* clean m-HfO2(001), etch step NF3(g) → F (on 2 Hf) + NF2 (on 1 Hf) (NF3 breaking its N-F bond), periodic surface cell, 1.06 nm² in area: r²SCAN+rVV10 (remark: not checked against measurements; the surface is metastable, as it has a lower form) ΔE_ads before reaction (negative if bound) -0.51 eV, product energy with respect to the separated reactants -1.45 eV
* (2,4-dimethylpentadienyl)(ethylcyclopentadienyl)ruthenium adsorbed on TiN(111), with a full layer of O in the places of the next N, and H on one O in three, adsorbed without dissociation, 1.08/nm²: r²SCAN+rVV10 (remark: an idealized termination) total Bader charge summed over the adsorbate atoms, net of nuclear charge 0.06 e, change in work function on adsorption (ΔΦ) -0.46 eV
* non-crystalline SiO2 with 4.1 surface OH groups per square nanometer, reaction C5H9O2* + H* → tBuCOOH at a full inhibitor layer of pivalic acid (bound by tBuCOOH + OH* → C5H9O2* + H2O; 2.8 per nm²), 1.45 nm² of surface per supercell: optB88-vdW//r²SCAN+rVV10 (remark: r2SCAN+rVV10 missed its lab check on layers' densities and losses; an approximate top, which may be no true saddle; an unconfirmed saddle; one patch of a glass that a learned potential made; the saddle covers only part of the step; the slab has a lower form) kinetic barrier 1.10 eV
* PF3 adsorbate on the clean (111) surface of copper, adsorbed without dissociation, 1.14/nm²: vdW-DF2 length of the shortest adsorbate-to-surface P-Cu bond 2.32 Å
* 4H-SiC (P63mc), Mo on Si's site, on the quasi-cubic site of Si, net spin 1 μB at charge +1 and 2 μB at charge 0: HSE06 + one-dimensional multiphonon theory (remark: from an extrapolated curve; other routes probably dominate; such values missed their lab check badly, and real capture can be far faster) hole capture cross-section σp at 300 K via direct multiphonon emission, defect charge q = 0 before capture 2.6e-19 cm², hole capture cross-section σp at 150 K via direct multiphonon emission, defect charge q = 0 before capture 2.8e-19 cm², hole capture cross-section σp at 450 K via direct multiphonon emission, defect charge q = 0 before capture 3.7e-19 cm², hole capture coefficient Cp at 300 K by direct multiphonon capture, initial charge state 0 2.4e-12 cm³/s, activation energy of the hole capture cross section near 300 K for charge state 0 0.01 eV
* amorphous InGaZnO4 of low density (4.75 g/cm³), O atom (bonded to 2 In and 1 Ga; 3.14 Å from the defect) at an O vacancy holding one H (charge +1; as H on metal; the missing O was bonded to 1 In, 1 Ga and 1 Zn; nearest metals Zn at 1.8 Å, Ga at 2.2 Å, In at 2.2 Å, Ga at 3.2 Å and Zn at 3.7 Å): HSE06 on r²SCAN geometries (remark: such values missed their lab check; a learned potential made the glass; the sign means little, as η is near 1) electric quadrupole coupling constant C_Q of the O-17 nucleus -5.17 MHz
* diamond cubic Si (Fd-3m), N–vacancy pair, total magnetic moment 0 μB for q = +1 and 1 μB for q = 0: HSE (remark: such values missed their lab check) Franck–Condon shift dFC in charge state +1, from the geometry of charge state 0 0.15 eV, Huang–Rhys factor in charge state +1, starting from the geometry of charge state 0 7.8, accepting-mode phonon energy ħΩ for charge state +1, along the +1/0 configuration coordinate 19 meV, Franck–Condon shift dFC in charge state 0, from the geometry of charge state +1 0.16 eV, Huang–Rhys factor in charge state 0, starting from the geometry of charge state +1 7.9, accepting-mode phonon energy ħΩ for charge state 0, along the +1/0 configuration coordinate 20 meV
* the gas-phase dissociative ionization e⁻ + Ru(allyl)Cl(CO) → Ru(allyl)(CO) + Cl⁺ + 2 e⁻: B2GP-PLYP-D3(BJ)//ωB97X-D3(BJ) (remark: not checked against measurements) thermodynamic threshold energy at 0 K 17.00 eV
* reaction MoCp2* + H* → Mo(Cp)* + CpH* on Mo/Si-terminated tetragonal MoSi2(110): rev-vdW-DF2 (remark: this method puts whole depositions too far uphill) reaction energy for separately adsorbed reactants and products -0.34 eV
* amorphous Si3N4 with 4.3 NH2 and 4.3 NH per nm², reaction N-H* + Ru(tmm)(CO)3 → N-Ru(CO)3(tmm·H)* (Ru(tmm)(CO)3 = tricarbonyl(trimethylenemethane)ruthenium) at a full inhibitor layer of butanoic acid (bound by nPrCOOH + NH2* → C4H7O2* + NH3; 4.3 per nm²), 1.16 nm² cell: HSE06-D3(BJ)//r²SCAN+rVV10 (remark: not checked against measurements; from a constrained structure, not a true saddle; its edge-sharing tetrahedra may be unusually reactive; one patch of a glass that a learned potential made; the slab has a lower form; the true top may be higher) TS energy relative to separated reactants 2.11 eV, energy barrier with respect to the adsorbed state 2.75 eV, ΔE‡ shift of the TS level by the inhibitor (inhibited − uninhibited, best site on each) 1.76 eV
* tetragonal-phase (P4mm) PbZr0.5Ti0.5O3(001) with SrO-terminated SrNbO3(001) top and bottom contacts shorted together, 17 cation planes thick, ending in (Zr,Ti)O2, ordered alloy, cubic perovskite SrNbO3 strained to fit the film, abrupt single-domain model, planes counted from the interface that the polarization points away from: r²SCAN+rVV10 (remark: not checked against measurements) layer-resolved density of states at EF for cation layer 13 0.52 per eV per cation, layer-resolved density of states at EF for cation layer 14 0.11 per eV per cation, layer-resolved density of states at EF for cation layer 15 0.82 per eV per cation, layer-resolved density of states at EF for cation layer 16 0.25 per eV per cation, layer-resolved density of states at EF for cation layer 17 1.1 per eV per cation
* gas-phase reaction WOCl4 + SiH3N(CH3)2 → WO(N(CH3)2)Cl3 + SiH3Cl: transition-state theory with Eckart tunneling on PBE0-D3(BJ)//ωB97X-D3(BJ) (remark: not checked against measurements) log10 k at 100 °C (high-pressure limit, k in cm³ molecule⁻¹ s⁻¹) -19.4, log10 k at 200 °C (high-pressure limit, k in cm³ molecule⁻¹ s⁻¹) -18.8, log10 k at 300 °C (high-pressure limit, k in cm³ molecule⁻¹ s⁻¹) -18.3, log10 k at 400 °C (high-pressure limit, k in cm³ molecule⁻¹ s⁻¹) -18.0